DFT results

Q: What does r²SCAN give for a slab cut parallel to the (110) plane of TlI (roughly 15 Å in thickness, outermost Tl sites occupied by In)?
A: The ionization energy is 5.19 eV.

Q: What does GGA-PBEsol give for Mg2Zn3O5 (Cm)?
A: The volume is 11.9 Å³ per atom.